Simulation summary

MACE-MPA-0 (machine-learned potential) gives ordered Mg₀.₂₅Cd₀.₅Zn₀.₂₅O in P3m1 a cell volume per atom of 14.6 Å3/atom. r²SCAN+rVV10 gives Ta6NbC7 in Immm an E_form of -0.75 eV per atom. PET-OMat-S (machine-learned potential) gives cubic perovskite CsCaF3 in Pm-3m a longitudinal wave speed cL in a polycrystal of 4.576 km/s, a polycrystalline shear wave velocity of 2.610 km/s and an elastic-constant Debye temperature TD of 322.3 K. PBEsol gives the copper zinc tin oxide CuZnSn₂O₆ in R3 a density of states at the Fermi level of 0.481 states/eV per atom, a spin polarization P close to the Fermi level of -100 % and a maximum atom-resolved spin moment of 0.616 μB.